[DSH] SnPb4SeTe4 (R-3m, No. 166): calculated largest energy gap near the Fermi level = 0.703 eV, calculated E_LUMO − E_HOMO = 0.703 eV
[r²SCAN] H4Pb2CuO4Cl2 (P4mm), S substituting for Cl (1-fold site), 1 in 4 (remark: doubtful): calculated largest energy gap near the Fermi level = 1.149 eV
[HSE] NiPtO3 (R-3), S substituting for O, 1 in 24 (remark: not the ground state): calculated largest energy gap near the Fermi level = 2.798 eV, calculated E_LUMO − E_HOMO = 2.798 eV, total spin magnetic moment of the cell = 16 μB, maximum local spin moment = 1.737 μB
[HISS] Zn7MgSe2Te6 (P1, No. 1), neutral native Te interstitial (Te_i), 32-atom cell: calculated largest energy gap near the Fermi level = 2.397 eV, calculated E_LUMO − E_HOMO = 2.397 eV
[PBEsol+D3(BJ)] gallium nitride (P42/mnm, No. 136): calculated largest energy gap near the Fermi level = 1.986 eV, calculated E_LUMO − E_HOMO = 1.986 eV; vs observed: GaN (P63mc): band gap = 3.39 eV (bulk)
[r²SCAN] MgCd5Te6 (R3): calculated largest energy gap near the Fermi level = 1.488 eV, calculated E_LUMO − E_HOMO = 1.488 eV
[HISS] In2TlRbI4 (P2/m, No. 10), neutral In-on-Tl antisite (In_Tl), 32-atom cell: calculated largest energy gap near the Fermi level = 2.609 eV, calculated E_LUMO − E_HOMO = 2.609 eV
[HSE] SnBa2Te3 (P-1, No. 2), substitutional I on the Te site (I_Te) (5-fold site), 1 in 18 (remark: doubtful): calculated largest energy gap near the Fermi level = 1.489 eV, total spin magnetic moment of the cell = 1 μB, maximum local spin moment = 0.285 μB
[M06-HF] HgCd2Te3 (P-4m2, No. 115), neutral Te-on-Hg antisite (Te_Hg), 24-atom cell: calculated largest energy gap near the Fermi level = 5.005 eV, calculated E_LUMO − E_HOMO = 5.005 eV
[r2SCAN0] MgHg2Zn2S5 (R3m), neutral Mg-on-Zn antisite (site 2 of 2), 30-atom cell: calculated largest energy gap near the Fermi level = 2.688 eV, calculated E_LUMO − E_HOMO = 2.688 eV
[HSE] OsHCl6 (C2/m): calculated largest energy gap near the Fermi level = 1.834 eV, calculated E_LUMO − E_HOMO = 1.834 eV, maximum local spin moment = 1.778 μB
[GGA-PBEsol] Al3B2P5 (R3m, No. 160), substitutional Pb on the Al site (Pb_Al) (site 2 of 3), 1 in 9: calculated largest energy gap near the Fermi level = 0.484 eV, calculated E_LUMO − E_HOMO = 0.000 eV
[LDA] Zn2SeTe (P3m1), neutral Zn vacancy (site 6 of 8), 48-atom cell: calculated largest energy gap near the Fermi level = 0.268 eV, calculated E_LUMO − E_HOMO = 0.000 eV; vs observed: undoped ZnSe0.5Te0.5 (alloy, F-43m): band gap = 2.3 eV
[GGA-PBEsol] kesterite-type CZTS, substitutional Ru on the Sn site (Ru_Sn), 1 in 4: calculated largest energy gap near the Fermi level = 0.298 eV, calculated E_LUMO − E_HOMO = 0.298 eV
[HSE] In2PSb (P1): calculated largest energy gap near the Fermi level = 0.438 eV, calculated E_LUMO − E_HOMO = 0.438 eV
[HSE] Al3GaIn4N8 (P3m1, No. 156): calculated largest energy gap near the Fermi level = 1.646 eV, calculated E_LUMO − E_HOMO = 1.646 eV